Relaxed structures from a DFT study of interstitial W in B4C (Cm)

They can include metastable forms and reference structures, such as a clean host or a free molecule. Learned potentials proposed many of the starting structures, and made any amorphous part.

A periodic cell (B96C24W, charge -4, net moment 2 μB), relaxed in DD-RSH-CAM with forces of up to 0.46 eV/Å left:
121
Lattice="-4.8622 0 8.8409 -8.7521 -5.594 -0.0004 8.7521 -5.594 0.0004" pbc="T T T"
B -0.004 -5.606 0
B 8.725 -5.605 0.002
B 4.382 -2.81 0.014
B 4.045 -8.461 0.1
B 5.124 -6.976 0.439
B -3.5 -6.991 0.524
B 0.878 -7.029 0.526
B 0.86 -4.164 0.527
B 5.236 -4.243 0.512
B 0.88 -1.43 0.549
B 0.837 -9.77 0.554
B -3.656 -4.352 0.621
B -1.999 -9.316 1.347
B -1.983 -7.516 1.344
B 2.371 -4.689 1.347
B -0.587 -10.307 1.448
B -6.37 -6.505 1.38
B -0.565 -6.515 1.432
B 2.365 -6.47 1.363
B -6.428 -4.733 1.399
B -0.599 -4.719 1.446
B -2.072 -3.833 1.393
B 3.81 -3.706 1.446
B -1.906 -1.972 1.373
B -4.933 -7.5 1.455
B 3.765 -7.483 1.469
B -5.058 -3.775 1.513
B -0.551 -0.925 1.517
B 0.933 -7.011 2.244
B 5.311 -7.008 2.23
B 0.92 -9.752 2.297
B -3.411 -7.008 2.285
B -3.476 -4.284 2.304
B 0.927 -4.169 2.273
B 5.33 -4.237 2.271
B 0.96 -1.422 2.3
B -2.481 -8.416 2.806
B -6.945 -5.599 2.826
B 1.801 -5.582 2.788
B -2.581 -2.851 2.75
B -4.325 -8.413 2.922
B -8.734 -5.595 2.922
B 0.02 -5.611 2.9
B -4.382 -2.839 2.899
C 1.098 -8.334 2.999
C -3.302 -5.664 3.132
C 5.431 -5.628 3.074
C 1.071 -2.798 3.118
B 4.087 -5.627 3.534
B -0.31 -2.806 3.486
B -4.643 -5.554 3.584
B 0.023 -8.63 4.004
C -1.518 -8.447 4.089
C -5.985 -5.589 4.099
C 2.758 -5.573 4.068
C -1.631 -2.829 4.051
B 2.022 -8.348 4.254
B -6.805 -8.389 4.437
C -5.07 -8.395 4.408
C -9.515 -5.664 4.365
B -2.413 -5.633 4.417
C -0.695 -5.601 4.389
C -5.025 -2.815 4.37
B -2.472 -0.044 4.392
B -1.688 -9.774 4.923
B -1.526 -7.074 4.933
B 2.823 -6.957 4.906
B -1.567 -4.176 4.923
B -1.56 -1.47 4.906
B -5.922 -6.948 4.965
B -6.02 -4.211 4.954
B 2.814 -4.23 4.96
B -7.709 -3.628 5.32
B -8.9 -4.759 5.622
B -4.452 -3.73 5.731
B -4.349 -1.905 5.667
B -3.063 -10.344 5.83
B -4.449 -9.307 5.78
B -4.417 -7.502 5.774
B 1.386 -7.508 5.835
B -8.819 -6.536 5.751
B -2.99 -6.515 5.842
B -0.029 -6.468 5.76
B -3.014 -4.715 5.825
B -0.051 -4.687 5.753
B -2.987 -0.946 5.805
B -7.362 -7.478 5.866
B 1.378 -3.693 5.869
B -1.559 -9.815 6.643
B 3.134 -6.86 6.61
B -1.493 -6.998 6.666
B -5.84 -6.943 6.728
B -1.493 -4.182 6.674
B 2.881 -4.212 6.73
B -1.498 -1.453 6.669
B -5.835 -4.171 6.803
B -4.753 -2.752 7.131
B -4.949 -8.389 7.229
B -9.381 -5.645 7.211
B -0.595 -5.579 7.215
B -6.77 -8.383 7.342
B -11.185 -5.628 7.319
B -2.408 -5.599 7.314
C -1.44 -8.402 7.387
B -6.356 -2.501 7.435
C -5.705 -5.59 7.542
C 2.995 -5.56 7.511
W -8.088 -3.473 7.465
C -1.326 -2.812 7.5
B -7.094 -5.211 7.975
B -2.648 -2.798 8.017
B 1.684 -6.061 8.137
B -2.571 -8.464 8.259
C -4.008 -8.409 8.534
C -8.454 -5.68 8.516
C 0.29 -5.554 8.517
C -3.965 -2.788 8.543
C -7.056 -1.939 8.665
C -7.499 -8.405 8.829
C -11.904 -5.619 8.837
C -3.131 -5.588 8.82

A periodic cell (B96C24W, charge -4), relaxed in DD-RSH-CAM with forces of up to 0.26 eV/Å left:
121
Lattice="-4.8622 0 8.8409 -8.7521 -5.594 -0.0004 8.7521 -5.594 0.0004" pbc="T T T"
C -7.033 -5.614 0.002
B -0.023 -5.602 -0.001
B 8.731 -5.6 0.005
B 4.376 -2.82 0.019
B 4.078 -8.479 0.094
B 5.156 -6.989 0.428
B -3.509 -7.006 0.538
B 0.87 -7.019 0.526
B 0.862 -4.163 0.525
B 5.238 -4.249 0.518
B 0.846 -9.768 0.558
B -3.627 -4.353 0.59
B 0.879 -1.428 0.551
B 2.371 -4.697 1.345
B -2 -9.317 1.353
B -1.989 -7.518 1.352
B -6.371 -6.507 1.385
B -0.572 -6.511 1.434
B 2.363 -6.479 1.356
B -6.417 -4.729 1.403
B -0.592 -4.712 1.441
B -2.059 -3.819 1.374
B 3.807 -3.716 1.449
B -1.911 -1.958 1.374
B -0.581 -10.298 1.453
B -4.939 -7.51 1.461
B 3.766 -7.502 1.454
B -5.032 -3.784 1.524
B -0.552 -0.912 1.515
B 0.929 -7.011 2.245
B -3.441 -1.422 2.229
B 0.927 -9.746 2.304
B -7.797 -7.013 2.304
B -3.421 -7.015 2.292
B -3.467 -4.293 2.28
B 0.932 -4.171 2.272
B 5.327 -4.246 2.275
B -2.568 -2.852 2.744
B -2.49 -8.421 2.812
B -6.944 -5.593 2.832
B 1.803 -5.586 2.785
B -4.331 -8.419 2.928
B -8.733 -5.592 2.93
B 0.023 -5.609 2.9
B -4.374 -2.838 2.896
C 1.099 -8.328 3.011
C -3.309 -5.663 3.131
C 5.43 -5.639 3.075
C 1.072 -2.799 3.119
B 4.088 -5.625 3.539
B -0.3 -2.815 3.516
B -4.647 -5.546 3.602
B 0.008 -8.644 4
C -1.528 -8.456 4.09
C -5.992 -5.583 4.113
C 2.759 -5.567 4.066
C -1.629 -2.835 4.053
B 2.045 -8.343 4.259
B -6.805 -8.389 4.44
C -5.074 -8.395 4.413
C -9.511 -5.665 4.374
B -2.41 -5.636 4.415
C -0.691 -5.604 4.391
C -5.015 -2.833 4.362
B -2.47 -0.046 4.394
B -1.699 -9.779 4.927
B -1.517 -7.081 4.936
B 2.819 -6.945 4.911
B -1.563 -4.181 4.926
B -1.564 -1.477 4.915
B -5.929 -6.946 4.971
B -6.019 -4.208 4.982
B 2.813 -4.228 4.963
B -7.753 -3.606 5.305
B -8.895 -4.773 5.635
B -4.421 -3.711 5.72
B -4.333 -1.903 5.673
B -3.065 -10.348 5.833
B -4.453 -9.306 5.784
B -4.424 -7.497 5.779
B 1.431 -7.476 5.849
B -8.829 -6.55 5.752
B -2.987 -6.515 5.841
B -0.014 -6.466 5.771
B -3.004 -4.713 5.824
B -0.05 -4.689 5.757
B -2.985 -0.95 5.808
B -7.371 -7.482 5.868
B 1.377 -3.696 5.872
B -1.569 -9.828 6.64
B 3.155 -6.849 6.595
B -1.49 -6.996 6.674
B -5.855 -6.93 6.732
B -1.489 -4.184 6.678
B 2.877 -4.212 6.733
B -1.506 -1.457 6.673
B -5.789 -4.15 6.789
B -4.745 -2.759 7.127
B -4.973 -8.384 7.228
B -9.373 -5.649 7.218
B -0.588 -5.579 7.222
B -6.781 -8.382 7.347
B -11.183 -5.634 7.324
B -2.407 -5.598 7.315
C -1.452 -8.416 7.399
W -8.11 -3.412 7.4
B -6.362 -2.496 7.405
C -5.734 -5.567 7.543
C 3.009 -5.559 7.511
C -1.326 -2.819 7.504
B -7.15 -5.21 7.943
B -2.653 -2.793 8.006
B 1.7 -6.059 8.142
B -2.644 -8.436 8.155
C -4.037 -8.402 8.535
C -8.462 -5.714 8.526
C 0.302 -5.559 8.521
C -3.965 -2.785 8.545
C -7.036 -1.95 8.656
C -7.506 -8.41 8.837
C -3.138 -5.587 8.815

A periodic cell (B96C24W, charge +1, net moment 1 μB), relaxed in r2SCAN with forces of up to 0.67 eV/Å left:
121
Lattice="-4.8622 0 8.8409 -8.7521 -5.594 -0.0004 8.7521 -5.594 0.0004" pbc="T T T"
B -4.372 -8.383 0.006
B 0.05 -5.665 0.007
B 0.866 -9.778 0.512
B 0.904 -7.08 0.536
B -3.506 -6.951 0.521
B 5.186 -6.903 0.507
B -3.471 -4.28 0.543
B 5.256 -4.206 0.526
B 0.901 -1.423 0.515
B 0.977 -4.211 0.572
B -1.985 -9.291 1.342
B -1.988 -7.497 1.341
B -6.357 -6.507 1.345
B -6.364 -4.713 1.325
B -1.99 -1.96 1.339
B -0.575 -10.297 1.421
B -4.938 -7.491 1.442
B 3.809 -7.482 1.43
B 2.406 -6.52 1.358
B 2.443 -4.72 1.367
B -4.935 -3.716 1.417
B 3.83 -3.703 1.445
B -0.573 -0.925 1.428
B -0.525 -6.573 1.455
B -0.485 -4.818 1.631
B -2.009 -3.879 1.752
B 0.948 -9.79 2.25
B -3.386 -1.38 2.249
B 0.983 -7.055 2.278
B -3.426 -6.979 2.276
B 1.031 -4.205 2.325
B 5.342 -4.22 2.27
B 0.948 -1.441 2.265
B -3.518 -4.239 2.374
B -2.543 -8.392 2.792
B -6.937 -5.609 2.778
B 1.882 -5.621 2.802
B -4.341 -8.399 2.912
B -8.73 -5.606 2.896
B -4.374 -2.788 2.906
B -2.622 -2.806 2.897
B 0.09 -5.646 2.975
C 1.083 -8.423 3.062
C -3.321 -5.64 3.145
C 5.495 -5.606 3.07
C 1.075 -2.812 3.105
B 4.158 -5.572 3.546
B -0.257 -8.412 3.559
B -4.663 -5.633 3.598
B -0.264 -2.782 3.607
C -1.591 -8.386 4.078
C -6.008 -5.597 4.073
C 2.827 -5.569 4.064
C -1.606 -2.782 4.115
B -6.802 -8.385 4.428
C -5.069 -8.387 4.397
B 1.955 -8.385 4.355
B -11.169 -5.591 4.406
C -9.445 -5.592 4.391
B -2.421 -5.602 4.43
C -0.688 -5.596 4.412
C -5.084 -2.776 4.354
B -1.557 -9.748 4.938
B -1.551 -7.035 4.949
B 2.852 -6.935 4.87
B -5.953 -4.229 4.899
B 2.83 -4.223 4.944
B -5.934 -6.95 4.952
B -1.547 -4.156 4.951
B -1.542 -1.42 4.955
B 1.377 -7.413 5.708
B -4.413 -3.691 5.7
B -4.412 -1.868 5.702
B -3.003 -10.277 5.836
B -4.422 -9.289 5.764
B -4.419 -7.49 5.766
B -8.792 -6.487 5.775
B -0.051 -6.475 5.75
B -8.805 -4.692 5.751
B -2.994 -4.684 5.843
B -0.041 -4.685 5.767
B -7.394 -3.686 5.767
B -2.994 -0.894 5.833
B -7.373 -7.474 5.861
B -2.994 -6.5 5.859
B 1.38 -3.697 5.853
B 2.905 -6.92 6.605
B -5.842 -4.235 6.597
B -1.493 -9.765 6.684
B -5.852 -6.963 6.697
B -1.476 -7.016 6.693
B -1.483 -4.167 6.695
B 2.887 -4.209 6.692
B -1.489 -1.414 6.691
B -4.922 -2.749 7.091
B -7.007 -2.595 7.129
B -4.989 -8.388 7.209
B -9.374 -5.592 7.217
B -0.604 -5.585 7.21
B -6.785 -8.376 7.326
B -11.166 -5.594 7.306
B -2.395 -5.599 7.322
C -1.403 -8.39 7.504
C -5.745 -5.592 7.513
C 3 -5.599 7.499
C -1.345 -2.788 7.52
B -2.739 -8.417 7.971
B 1.658 -5.567 7.997
B -2.691 -2.843 7.96
B -7.093 -5.352 8.122
C -4.056 -8.415 8.51
C -8.477 -5.62 8.512
C 0.32 -5.542 8.51
C -4.023 -2.801 8.493
C -7.705 -2.52 8.529
C -7.5 -8.378 8.816
B -0.543 -8.382 8.831
C -11.881 -5.605 8.799
C -3.1 -5.62 8.824
W -6.045 -3.651 8.823
B -4.876 -0.019 8.823

A periodic cell (B96C24W, charge -1, net moment 1 μB), relaxed in r2SCAN with forces of up to 0.25 eV/Å left:
121
Lattice="-4.8622 0 8.8409 -8.7521 -5.594 -0.0004 8.7521 -5.594 0.0004" pbc="T T T"
B -0.014 -5.599 0.023
B -3.466 -6.97 0.545
B 0.874 -6.995 0.516
B 5.237 -6.982 0.494
B 5.262 -4.266 0.52
B -3.486 -4.206 0.514
B 0.855 -4.199 0.536
B 0.735 -9.612 0.552
B 0.929 -1.556 0.575
B -1.979 -9.319 1.345
B -1.966 -7.515 1.349
B 2.379 -6.504 1.347
B -6.323 -4.762 1.35
B -1.982 -3.709 1.342
B -1.978 -1.909 1.298
B -0.577 -10.312 1.43
B 3.8 -7.494 1.419
B 2.378 -4.716 1.354
B -0.528 -0.917 1.385
B -0.562 -6.508 1.451
B -0.571 -4.708 1.46
B 3.833 -3.78 1.456
B -4.94 -3.71 1.461
B -4.922 -7.607 1.63
B -6.412 -6.655 1.737
B 5.334 -6.986 2.232
B -3.368 -7.001 2.306
B 0.955 -7.023 2.274
B 5.344 -4.253 2.26
B -7.769 -4.178 2.256
B -3.42 -4.229 2.266
B 0.941 -4.2 2.29
B 0.843 -1.47 2.367
B -2.507 -8.41 2.78
B 1.824 -5.607 2.803
B -2.548 -2.802 2.768
B -8.736 -5.594 2.898
B -6.994 -5.612 2.898
B 0.023 -5.613 2.926
B -4.337 -2.794 2.898
B -4.306 -8.433 2.956
C 5.471 -5.621 3.042
C 1.126 -8.404 3.085
C -3.309 -5.606 3.104
C 1.057 -2.866 3.159
B -0.224 -8.376 3.52
B 4.129 -5.605 3.539
B -4.654 -5.591 3.591
B -0.284 -2.809 3.589
C -1.554 -8.352 4.036
C -5.984 -5.575 4.13
C 2.799 -5.59 4.08
C -1.631 -2.801 4.069
C -9.451 -5.572 4.326
B 6.339 -5.59 4.335
C -5.064 -8.389 4.412
B -2.437 -5.592 4.437
C -0.706 -5.594 4.411
B -6.782 -2.787 4.412
C -5.053 -2.787 4.399
B 1.957 -2.813 4.437
B -1.497 -9.725 4.833
B 2.833 -6.947 4.949
B -1.563 -1.427 4.886
B -5.925 -6.955 4.958
B -1.558 -7.027 4.957
B -5.908 -4.211 4.96
B -1.568 -4.154 4.957
B 2.835 -4.238 4.956
B -2.977 -10.21 5.681
B -8.785 -6.484 5.692
B -8.757 -4.673 5.664
B -4.413 -9.265 5.755
B -7.371 -7.487 5.841
B -4.42 -7.481 5.779
B 1.377 -7.471 5.844
B -0.067 -6.504 5.785
B -0.058 -4.696 5.778
B -7.355 -3.688 5.826
B -4.41 -3.686 5.785
B -4.412 -1.888 5.765
B -3.004 -0.87 5.756
B -3.003 -6.499 5.866
B -3.002 -4.683 5.869
B 1.384 -3.715 5.866
B -1.402 -9.679 6.535
B -1.454 -1.448 6.576
B -5.865 -6.966 6.699
B -1.526 -7.04 6.732
B 2.897 -6.964 6.698
B -5.86 -4.21 6.694
B -1.505 -4.164 6.713
B 2.91 -4.218 6.703
B -9.321 -5.518 7.076
B -11.237 -5.364 7.068
B -4.977 -8.373 7.233
B -0.619 -5.6 7.214
B -4.997 -2.803 7.239
B -6.778 -8.397 7.32
B -2.417 -5.595 7.341
B -6.791 -2.793 7.306
C -1.461 -8.43 7.509
C -5.732 -5.586 7.525
C 3.051 -5.591 7.53
C -1.421 -2.778 7.511
B -7.075 -5.607 7.989
B 1.712 -5.608 8.018
B -2.806 -8.906 8.091
B -2.793 -2.503 8.163
C -4.097 -8.293 8.544
C -8.411 -5.562 8.476
C 0.355 -5.611 8.489
C -11.82 -4.897 8.503
C -4.143 -2.898 8.557
C -7.498 -8.403 8.812
B -0.543 -8.416 8.808
W -10.455 -6.47 8.768
B -13.477 -5.574 8.794
C -3.132 -5.597 8.832
B -0.485 -2.861 8.835
C -7.517 -2.804 8.791

A periodic cell (B96C24W, charge -3, net moment 1 μB), relaxed in r2SCAN with forces of up to 0.27 eV/Å left:
121
Lattice="-4.8622 0 8.8409 -8.7521 -5.594 -0.0004 8.7521 -5.594 0.0004" pbc="T T T"
B 0.019 -5.552 0.005
B -4.375 -2.799 0.015
B 0.867 -9.715 0.488
B -3.582 -6.974 0.548
B 0.866 -7.008 0.512
B 5.236 -6.955 0.54
B -3.491 -4.234 0.545
B 5.264 -4.238 0.483
B 0.908 -4.108 0.524
B 0.733 -1.409 0.504
B -5.284 -7.578 0.902
B -6.477 -6.436 1.201
B -1.919 -9.281 1.257
B -2.012 -7.458 1.313
B 2.381 -6.507 1.342
B -6.388 -4.652 1.324
B 2.414 -4.726 1.35
B -0.558 -10.234 1.383
B 3.803 -7.493 1.447
B -0.58 -6.467 1.414
B -0.556 -4.664 1.427
B -4.936 -3.708 1.445
B -1.986 -3.68 1.355
B 3.837 -3.695 1.415
B -2.024 -1.876 1.359
B -0.639 -0.837 1.415
B 0.926 -9.729 2.247
B 5.545 -4.322 2.178
B 0.871 -1.363 2.224
B 0.938 -7.003 2.262
B 5.296 -6.968 2.309
B -3.407 -4.233 2.299
B 0.943 -4.188 2.266
B -3.385 -7 2.383
B -2.339 -8.428 2.716
B 1.841 -5.607 2.805
B -6.965 -5.528 2.787
B -2.546 -2.79 2.802
B -8.762 -5.553 2.891
B 0.027 -5.589 2.899
B -4.349 -2.804 2.917
B -3.954 -8.672 2.996
W -5.656 -7.654 3.043
C 0.994 -2.77 3.01
C 1.103 -8.375 3.084
C -3.251 -5.578 3.113
C 5.42 -5.615 3.087
B -4.641 -5.925 3.525
B -0.216 -8.393 3.599
B 4.107 -5.135 3.717
B -0.24 -2.754 3.691
C -1.536 -8.402 4.115
C 2.729 -5.649 4.111
C -6.021 -5.523 4.081
C -1.61 -2.783 4.111
C -4.639 -9.228 4.237
C -9.466 -5.57 4.414
B -2.429 -5.58 4.422
C -0.691 -5.598 4.398
B 6.29 -5.585 4.419
B -6.801 -2.796 4.436
C -5.066 -2.794 4.409
B 1.679 -2.725 4.525
B -1.561 -7.025 4.945
B 2.807 -6.962 4.938
B -5.926 -4.212 4.95
B -1.554 -4.164 4.949
B 2.719 -4.235 4.881
B -1.557 -9.761 4.966
B -1.583 -1.416 4.969
B -6.077 -6.837 5.052
B -4.357 -9.243 5.794
B -4.493 -7.375 5.791
B -8.851 -6.466 5.824
B -0.051 -6.501 5.771
B -8.804 -4.688 5.798
B -0.06 -4.711 5.775
B -4.41 -3.687 5.773
B -4.425 -1.888 5.768
B -2.992 -10.276 5.922
B 1.381 -7.487 5.864
B -7.468 -7.419 5.945
B -3.023 -6.475 5.855
B -2.995 -4.678 5.853
B -7.366 -3.695 5.878
B 1.339 -3.69 5.878
B -3.019 -0.892 5.866
B -1.485 -9.765 6.718
B -1.499 -7.016 6.692
B 2.901 -6.962 6.693
B -5.905 -6.907 6.722
B -5.845 -4.187 6.711
B -1.498 -4.177 6.666
B 2.878 -4.187 6.661
B -1.511 -1.436 6.712
B -5.001 -8.346 7.169
B -9.384 -5.589 7.244
B -0.623 -5.6 7.203
B -4.911 -2.78 7.229
B -6.799 -8.364 7.32
B -11.169 -5.599 7.34
B -2.406 -5.578 7.319
B -6.753 -2.779 7.343
C -1.329 -2.852 7.423
C -1.363 -8.388 7.536
C 2.999 -5.564 7.494
C -5.741 -5.537 7.56
B -2.726 -8.372 7.951
B -7.081 -5.614 8.022
B 1.66 -5.575 7.958
B -2.414 -2.539 8.407
C -4.059 -8.355 8.476
C -8.424 -5.598 8.523
C 0.331 -5.614 8.487
C -3.948 -2.737 8.517
B -0.406 -2.84 8.682
B -4.908 -11.145 8.814
C -7.446 -8.38 8.791
C -3.12 -5.579 8.812
C -11.942 -5.523 8.785
C -7.5 -2.787 8.826
